Computed values

According to r2SCAN+rVV10, ZnNiTe (R3m) has a Zn 3d orbital occupancy per atom of 10, a Zn 3d-band center vs. E_F (occupied states) of -7.31 eV, a Ni 3d orbital occupancy per atom of 9.0, a Ni 3d-band center vs. E_F (occupied states) of -1.83 eV, a Te 5s orbital occupancy per atom of 1.9 and a Te 5s-band center vs. E_F (occupied states) of -11.45 eV.
At the DFT-r2SCAN level, germania (GeO2) (P6322, no. 182) shows a Ge 4s orbital occupancy per atom of 0.5, a mean energy of the filled germanium 4s states measured from the valence band edge of -7.55 eV, a Ge 4p orbital occupancy per atom of 0.9, a mean energy of the filled germanium 4p states measured from the valence band edge of -3.93 eV, an O 2p orbital occupancy per atom of 5.1 and a mean energy of the filled oxygen 2p states measured from the valence band edge of -2.02 eV.
According to r2SCAN+U, ZnFeIrO6 (P-31c) has a Zn 3d orbital occupancy per atom of 9.9, a mean energy of the filled zinc 3d states measured from the valence band edge of -5.01 eV, a Fe 3d orbital occupancy per atom of 5.6, a mean energy of the filled iron 3d states measured from the valence band edge of -6.03 eV, an Ir 5d orbital occupancy per atom of 6.1 and a mean energy of the filled iridium 5d states measured from the valence band edge of -5.08 eV.
According to r2SCAN+rVV10, Na3Sr3Sb2As (P-62m, no. 189) has an As 4p orbital occupancy per atom of 4.8 and a mean energy of the filled arsenic 4p states measured from the valence band edge of -1.15 eV.
At the r2SCAN+rVV10 level, Rb2CaCd2Te4 (C2/m, no. 12) shows a Te 5p orbital occupancy per atom of 5.2 and a mean energy of the filled tellurium 5p states measured from the valence band edge of -1.69 eV.
According to DFT-r2SCAN, Ir3PdSn4 (P2/m, no. 10) has a Sn 5p orbital occupancy per atom of 2.4 and a Sn 5p-band center vs. E_F (occupied states) of -3.64 eV.
According to DFT-r2SCAN, NiPdRhS4 (Imma, no. 74) has a S 3p orbital occupancy per atom of 4.4 and a S 3p-band center vs. E_F (occupied states) of -4.29 eV.
According to DFT-r2SCAN, Mg6Si2N (Fm-3m, no. 225) has a Si 3p orbital occupancy per atom of 4.2, a Si 3p-band center vs. E_F (occupied states) of -2.11 eV, a N 2p orbital occupancy per atom of 5.1 and a N 2p-band center vs. E_F (occupied states) of -3.72 eV.
According to DFT-r2SCAN, Au8Zn (I4/mmm, no. 139) has an Au 5d orbital occupancy per atom of 9.8, an Au 5d-band center vs. E_F (occupied states) of -4.47 eV, a Zn 3d orbital occupancy per atom of 10 and a Zn 3d-band center vs. E_F (occupied states) of -7.81 eV.
At the r2SCAN+U level, AgMn(PO4)2 (C2/m) shows an Ag 4d orbital occupancy per atom of 9.4, a mean energy of the filled silver 4d states measured from the valence band edge of -2.63 eV, a Mn 3d orbital occupancy per atom of 4.8, a mean energy of the filled manganese 3d states measured from the valence band edge of -4.71 eV, a P 3p orbital occupancy per atom of 1.0 and a mean energy of the filled phosphorus 3p states measured from the valence band edge of -5.59 eV.
According to DFT-r2SCAN, Mg3IrAl3Ge2 (P-62m, no. 189) has an Ir 5d orbital occupancy per atom of 8.4, an Ir 5d-band center vs. E_F (occupied states) of -2.89 eV, an Al 3p orbital occupancy per atom of 2.4, an Al 3p-band center vs. E_F (occupied states) of -3.96 eV, a Ge 4s orbital occupancy per atom of 1.5 and a Ge 4s-band center vs. E_F (occupied states) of -8.51 eV.
According to DFT-r2SCAN, Ca4AgAu2 (Cm, no. 8) has an Ag 4d orbital occupancy per atom of 9.9, an Ag 4d-band center vs. E_F (occupied states) of -5.15 eV, an Au 5d orbital occupancy per atom of 9.8 and an Au 5d-band center vs. E_F (occupied states) of -4.88 eV.
According to r2SCAN+rVV10, K3Nb2AsSe11 (Cc, no. 9) has a Se 4p orbital occupancy per atom of 4.4 and a mean energy of the filled selenium 4p states measured from the valence band edge of -2.33 eV.
According to DFT-r2SCAN, Hf2AuGa3 (Cm) has a Hf 5d orbital occupancy per atom of 3.1, a Hf 5d-band center vs. E_F (occupied states) of -2.31 eV, an Au 5d orbital occupancy per atom of 9.4, an Au 5d-band center vs. E_F (occupied states) of -5.78 eV, a Ga 4s orbital occupancy per atom of 1.0 and a Ga 4s-band center vs. E_F (occupied states) of -7.50 eV.
At the r2SCAN+U+rVV10 level, Cu3(TeO3)2F2 (C2/m, no. 12) shows a Cu 3d orbital occupancy per atom of 9.2, a mean energy of the filled copper 3d states measured from the valence band edge of -3.26 eV, a Te 5s orbital occupancy per atom of 1.4, a mean energy of the filled tellurium 5s states measured from the valence band edge of -8.46 eV, a Te 5p orbital occupancy per atom of 1.9 and a mean energy of the filled tellurium 5p states measured from the valence band edge of -4.39 eV.
At the DFT-r2SCAN level, CoSbTe (P213, no. 198) shows a Te 5s orbital occupancy per atom of 1.8, a mean energy of the filled tellurium 5s states measured from the valence band edge of -11.63 eV, a Te 5p orbital occupancy per atom of 4.2 and a mean energy of the filled tellurium 5p states measured from the valence band edge of -3.49 eV.
At the DFT-r2SCAN level, Ru2ZrGa (P4/mmm, no. 123) shows a Ga 4p orbital occupancy per atom of 2.1 and a Ga 4p-band center vs. E_F (occupied states) of -3.42 eV.
According to DFT-r2SCAN, La7VO7Se5 (Cmcm, no. 63) has an O 2p orbital occupancy per atom of 4.7, a mean energy of the filled oxygen 2p states measured from the valence band edge of -3.59 eV, a Se 4p orbital occupancy per atom of 4.7 and a mean energy of the filled selenium 4p states measured from the valence band edge of -2.09 eV.
According to DFT-r2SCAN, BaRu4As12 (Im-3, no. 204) has an As 4p orbital occupancy per atom of 3.3 and an As 4p-band center vs. E_F (occupied states) of -3.09 eV.
At the r2SCAN+rVV10 level, C6H11Cl5OZr (P-1, no. 2) shows a Zr 4d orbital occupancy per atom of 2.0, a mean energy of the filled zirconium 4d states measured from the valence band edge of -2.02 eV, a H 1s orbital occupancy per atom of 0.8, a mean energy of the filled hydrogen 1s states measured from the valence band edge of -3.72 eV, a C 2p orbital occupancy per atom of 2.9 and a mean energy of the filled carbon 2p states measured from the valence band edge of -3.03 eV.
At the DFT-r2SCAN level, HfFe4Cu (F-43m) shows a Hf 5d orbital occupancy per atom of 3.3, a Hf 5d-band center vs. E_F (occupied states) of -2.53 eV, a Fe 3d orbital occupancy per atom of 6.8, a Fe 3d-band center vs. E_F (occupied states) of -2.54 eV, a Cu 3d orbital occupancy per atom of 9.7 and a Cu 3d-band center vs. E_F (occupied states) of -3.07 eV.
At the r2SCAN+rVV10 level, AgInAl4Se8 (C2, no. 5) shows a Se 4p orbital occupancy per atom of 4.6 and a mean energy of the filled selenium 4p states measured from the valence band edge of -2.66 eV.
According to r2SCAN+U, CuMnO3F (C2/m, no. 12) has a Cu 3d orbital occupancy per atom of 9.0, a Cu 3d-band center vs. E_F (occupied states) of -4.00 eV, a Mn 3d orbital occupancy per atom of 4.7, a Mn 3d-band center vs. E_F (occupied states) of -4.26 eV, an O 2p orbital occupancy per atom of 4.9 and an O 2p-band center vs. E_F (occupied states) of -3.12 eV.
At the DFT-r2SCAN level, Sc2Fe3Ga4 (Fmmm, no. 69) shows a Ga 4p orbital occupancy per atom of 2.4 and a Ga 4p-band center vs. E_F (occupied states) of -3.37 eV.